Calculated properties

We ran r2SCAN meta-GGA on BaLaCo₄P₄ (#123) and found that its volume per atom is 16.9 A^3/atom.